Computed values

Within DFT-r2SCAN, W₅Mo₃ (Pm) is found to have a resistivity at 300 K of 15 μΩ cm.
SrNiSi (P4/nmm) was studied in DFT-PBEsol, where its resistivity at 300 K equals 23 μΩ cm.
Within DFT-PBEsol, La2CuAu (Amm2) (on the lattice of La2PtAu) is found to have a resistivity at 300 K of 65 μΩ cm.
Within DFT-r2SCAN, NbMo2 (P4/nmm) is found to have a resistivity at 300 K of 6 μΩ cm.